When palladium (Pd) is calculated with PBE, the elastic stiffness constant C$_{44}$ is 67.13 GPa, the ν (Hill average) is 0.378, the polycrystalline longitudinal sound velocity is 4.449 km s⁻¹, the polycrystalline transverse sound velocity is 1.970 km s⁻¹ and the θ$_{D}$ from elastic constants is 266.4 K. In the lab, it shows a C44 of 70.8 GPa (fcc, single crystal), a Poisson's ratio of 0.39 (296 K, annealed), a longitudinal speed of sound of 4540 m/s (fcc, 293 K), a transverse speed of sound of 1900 m/s (fcc) and a Debye temperature of 275 K (fcc, calorimetric, approximate).
We ran MACE-MPA-0 (machine-learned potential) on HfMoCN (P3m1) and found that its elastic stiffness constant C$_{44}$ is 45.11 GPa, its ν (Hill average) is 0.337, its polycrystalline longitudinal sound velocity is 5.916 km s⁻¹, its polycrystalline transverse sound velocity is 2.932 km s⁻¹ and its θ$_{D}$ from elastic constants is 436.1 K.
When CdHgSTe (R3m) is calculated with PET-OMat-S (machine-learned potential), the elastic stiffness constant C$_{44}$ is 7.28 GPa, the ν (Hill average) is 0.375, the polycrystalline longitudinal sound velocity is 2.881 km s⁻¹, the polycrystalline transverse sound velocity is 1.287 km s⁻¹ and the θ$_{D}$ from elastic constants is 136.7 K.
When the cadmium zinc sulfide Cd$_{6}$ZnS$_{7}$ (I-4m2) is calculated with Stillinger-Weber (force field), the elastic stiffness constant C$_{44}$ is 39.26 GPa.